First-principles data

formula & system & method & mean d_C-Mo at the adsorbate-surface interface [Å] & mean d_O-Mo at the adsorbate-surface interface [Å] & mean fragment charge (Bader) for the largest adsorbed piece of a molecule [e] & shift in the slab cell's dipole moment on inhibitor coverage, relative to the uninhibited surface (positive end towards vacuum counted as positive) [e Å] \\
\hline
Mo(110) (clean surface) & inhibitor layer of trimethoxy(phenyl)silane (bound by SiPh(OMe)3 → SiC9H13O3* + ½ H2), 1.54 nm² periodic slab, molecular surface concentration 0.7 nm⁻² & r2SCAN+rVV10 & 2.44 & 2.23 & -1.80 & 1.02 \\